Computed values

At the PBEsol level, a two-dimensional structure of ordered GeS1.5Se0.5 shows a ΔE_f of -0.25 eV per atom. At the LDA level, the silver silicide Ag4Si (space group P-42_1c, tetragonal) (remark: doubtful: it includes the strain energy of another functional's geometry) shows a ΔE_f of 0.08 eV per atom. According to HSE06, intermetallic Y2Pd2Al (space group P4/mbm, tetragonal) (remark: doubtful: it includes the strain energy of another functional's geometry) has a ΔE_f of -0.96 eV per atom. At the SevenNet-l3i5+D3(BJ) (machine-learned potential) level, Cd2Hg2ZnS5 (space group I-4m2) shows a ΔE_f of -0.52 eV per atom. At the rSCAN level, ordered In0.375Ga0.125Al0.5Sb (space group Pm, monoclinic) (remark: doubtful: it includes the strain energy of another functional's geometry) shows a ΔE_f of -0.25 eV per atom. According to OFR2, Ca5Ag (space group C2/m) (remark: doubtful: it includes the strain energy of another functional's geometry) has a ΔE_f of -0.05 eV per atom. According to PBEsol, Cu2Se2SiTe2Zn (space group P1, triclinic) has a ΔE_f of -0.24 eV per atom. At the r²SCAN level, the titanium nickel silicide TiNi2Si2 (space group I4/mmm, tetragonal) shows a ΔE_f of -0.65 eV per atom.